DFT results

DFT-r2SCAN predicts that an isolated [100] nanowire with a diameter of 0.48 nm, made of OsAl (#221) (4 atoms/cell, cell formula Al2Os2) has a mean change in bond length after relaxation, relative to the as-cut structure of -3.9 % and a maximum wire width measured from nucleus to nucleus of 2.8 angstrom.